[DFT-r2SCAN] ZrCuRbS3 [Cmcm, No. 63]: distance between the nearest copper and sulfur atoms = 2.28 Å, distance between the nearest zirconium and sulfur atoms = 2.60 Å, distance between the nearest rubidium and sulfur atoms = 3.31 Å
[DFT-r2SCAN] Tl4FrF5 [C2/m, No. 12]: electron effective mass = 0.65 m0
[r2SCAN+rVV10] AlCs10O5 [Pnnm, No. 58]: volume per atom = 49.8 Å³/atom
[r2SCAN+rVV10] MnNaRbS3 [P-1, No. 2]: heat of formation = -1.07 eV/atom
[r2SCAN+rVV10 shifted to the HSE06 gap] CsRbBe2Br6 [C2/c]: direct optical absorption onset E_onset at 1 μm⁻¹ = 6.05 eV, theoretical absorption onset relative to the band gap = 0.39 eV, direct optical absorption onset E_onset at 10 μm⁻¹ = 6.66 eV, absorption coefficient at 589 nm from direct transitions = 0.00 per μm, ideal PCE at 0.5 μm absorber thickness (direct transitions only) = 0.0 %
[r2SCAN+rVV10] Np2KBr6 [C2/m, No. 12]: electron effective mass = 19.00 m0
[DFT-r2SCAN] LiAgCu2O2 [Ibam]: energy spacing of the two uppermost valence bands = 0.10 eV
[DFT-r2SCAN] Ru5Y2GeSi2 [P4/mbm, No. 127]: average QTAIM charge of Y = 1.66 e, average QTAIM charge of Ru = -0.86 e, average QTAIM charge of Ge = 0.03 e, average QTAIM charge of Si = 0.48 e